Calculated properties

NiBa2N2 (Fmmm, orthorhombic) | optB88-vdW | net magnetization: 0.00 μB/atom
NiCo4Sc5 (P4/mmm, tetragonal), uniaxial strain ∥ [100]: +0.8% | LDA | net magnetization: 0.00 μB/atom